First-principles data

At the WC level, TiNiCo2 (space group P4/mmm, tetragonal) shows an electronic density of states near the Fermi level (within about 0.2 eV) of 1.009 states/eV per atom, a Fermi velocity averaged over the Fermi surface of 2.330 10⁵ m/s, a spin polarization near the Fermi level of -38.87 % and a largest atomic spin magnetic moment of 0.818 μB.

According to r2SCAN, LaY2RhPd2Al3 (space group Amm2, orthorhombic) (-1.5% uniaxial strain along [001]) has an electronic density of states near the Fermi level (within about 0.2 eV) of 0.627 states/eV per atom.

According to HSE06, CrWPt6 (space group P-6m2, hexagonal) has an electronic density of states near the Fermi level (within about 0.2 eV) of 0.564 states/eV per atom, a spin polarization near the Fermi level of 23.18 % and a largest atomic spin magnetic moment of 3.542 μB.

According to vdW-DF2, Co2Se3 (space group P2_1/m, monoclinic) has an electronic density of states near the Fermi level (within about 0.2 eV) of 0.537 states/eV per atom.